Computed values

formula & space group & case & functional & remark & result \\
\hline
Mn2CoIn & F-43m & +3.6% biaxial strain in the (001) plane & GAM & doubtful & spin-orbit-induced magnetic anisotropy energy (positive for an easy axis) 0.091 meV per atom; volumetric magnetocrystalline anisotropy K$_{mc}$ (positive for easy axis, negative for easy plane) 0.901 MJ/m³; μ$_{orb}$ of the most magnetic element 0.011 μB; elastic strain energy 5.794 meV per atom; average in-plane stress (tensile positive) 2.355 GPa \\
FeIrPd$_{6}$ & P4/mmm, #123 & - & PBEsol & doubtful & spin-orbit-induced magnetic anisotropy energy (positive for an easy axis) 0.234 meV per atom; volumetric magnetocrystalline anisotropy K$_{mc}$ (positive for easy axis, negative for easy plane) 2.645 MJ/m³ \\
molybdenum iron boride & P4/mbm, #127 & - & PBEsol & doubtful & spin-orbit-induced magnetic anisotropy energy (positive for an easy axis) 0.014 meV per atom; volumetric magnetocrystalline anisotropy K$_{mc}$ (positive for easy axis, negative for easy plane) 0.218 MJ/m³ \\
CoPt2Cu3 & Pmmm & +0.5% biaxial strain in the (001) plane & LDA & doubtful & spin-orbit-induced magnetic anisotropy energy (positive for an easy axis) 0.056 meV per atom; volumetric magnetocrystalline anisotropy K$_{mc}$ (positive for easy axis, negative for easy plane) 0.729 MJ/m³ \\
NiPt$_{5}$Sb & P4/mmm, #123 & - & PBEsol & doubtful & spin-orbit-induced magnetic anisotropy energy (positive for an easy axis) -0.206 meV per atom; volumetric magnetocrystalline anisotropy K$_{mc}$ (positive for easy axis, negative for easy plane) -2.042 MJ/m³ \\
HfZrIr2Co2In2 & P-4m2 & -1.6% biaxial strain in the (001) plane & LDA & doubtful & spin-orbit-induced magnetic anisotropy energy (positive for an easy axis) -0.028 meV per atom; volumetric magnetocrystalline anisotropy K$_{mc}$ (positive for easy axis, negative for easy plane) -0.290 MJ/m³; μ$_{orb}$ of the most magnetic element 0.014 μB; elastic strain energy 1.232 meV per atom; average in-plane stress (tensile positive) -0.225 GPa \\
CrPt$_{6}$Zr & P4/mmm, #123 & in the VCrPt$_{6}$ lattice & PBEsol & doubtful & spin-orbit-induced magnetic anisotropy energy (positive for an easy axis) 0.011 meV per atom \\
RhNi4 & I4/mmm & -2% biaxial strain in the (001) plane & rVV10 & doubtful: differences from other cells or methods may come from unequal k-meshes, smearings or other settings & spin-orbit-induced magnetic anisotropy energy (positive for an easy axis) 0.025 meV per atom; volumetric magnetocrystalline anisotropy K$_{mc}$ (positive for easy axis, negative for easy plane) 0.339 MJ/m³ \\
IrMn & P4/mmm, #123 & ε$_{biax}$ = +1% in the (001) plane & PBEsol & doubtful & spin-orbit-induced magnetic anisotropy energy (positive for an easy axis) 0.363 meV per atom; volumetric magnetocrystalline anisotropy K$_{mc}$ (positive for easy axis, negative for easy plane) 4.536 MJ/m³ \\
Co$_{2}$Cu$_{7}$ & P$\bar{3}$1m, #162 & in the Co$_{2}$Pt$_{7}$ lattice & PBEsol & doubtful & spin-orbit-induced magnetic anisotropy energy (positive for an easy axis) -0.033 meV per atom; volumetric magnetocrystalline anisotropy K$_{mc}$ (positive for easy axis, negative for easy plane) -0.367 MJ/m³ \\
Rh5Fe & P4/mmm & - & WC & not the ground state; doubtful & spin-orbit-induced magnetic anisotropy energy (positive for an easy axis) -0.029 meV per atom; volumetric magnetocrystalline anisotropy K$_{mc}$ (positive for easy axis, negative for easy plane) -0.359 MJ/m³ \\
FeIn$_{3}$Ir$_{4}$ & P4/mmm, #123 & ε$_{biax}$ = -2.4% in the (001) plane & PBEsol & doubtful & spin-orbit-induced magnetic anisotropy energy (positive for an easy axis) 0.492 meV per atom; volumetric magnetocrystalline anisotropy K$_{mc}$ (positive for easy axis, negative for easy plane) 5.077 MJ/m³ \\
Cr$_{5}$Ir & P4/mmm, #123 & ε$_{biax}$ = +1.5% in the (001) plane & PBEsol & doubtful & spin-orbit-induced magnetic anisotropy energy (positive for an easy axis) -0.187 meV per atom; volumetric magnetocrystalline anisotropy K$_{mc}$ (positive for easy axis, negative for easy plane) -2.525 MJ/m³ \\
PbCrS2 & P4/nmm & - & PBEsol & doubtful & spin-orbit-induced magnetic anisotropy energy (positive for an easy axis) -0.006 meV per atom \\
ScMnPt2 & P4/mmm & -1.2% biaxial strain in the (001) plane & PBEsol & doubtful & spin-orbit-induced magnetic anisotropy energy (positive for an easy axis) 0.518 meV per atom; volumetric magnetocrystalline anisotropy K$_{mc}$ (positive for easy axis, negative for easy plane) 5.467 MJ/m³; elastic strain energy 3.871 meV per atom \\
FeMnPt$_{2}$ & Pmmm, #47 & - & rVV10 & not the ground state & spin-orbit-induced magnetic anisotropy energy (positive for an easy axis) -1.156 meV per atom; volumetric magnetocrystalline anisotropy K$_{mc}$ (positive for easy axis, negative for easy plane) -12.53 MJ/m³; μ$_{orb}$ of the most magnetic element 0.027 μB; ν (Hill average) 0.326; polycrystalline longitudinal elastic wave velocity v$_{l}$ 4.253 km s⁻¹; transverse sound velocity v$_{t}$ of the polycrystalline aggregate 2.160 km s⁻¹ \\